First-principles data

- InGaZnO₄ (amorphous), O atom (neighbours Zn at 1.94 Å (which has 4 O), Zn at 2.04 Å (4 O), In at 2.16 Å (5 O), In at 2.17 Å (6 O); 3.98 Å from the defect) at an O vacancy (charge 0; the missing O was bonded to 1 In, 1 Ga and 1 Zn; nearest metals Zn at 1.6 Å, Ga at 1.9 Å, In at 1.9 Å, Ga at 2.6 Å and Ga at 3.0 Å): HSE06 ΔSCF on r2SCAN geometries (remark: not checked against measurements; a learned potential made the glass) core-electron binding energy shift ΔCEBE of O 1s from the O mean in the defect-free film -0.81 eV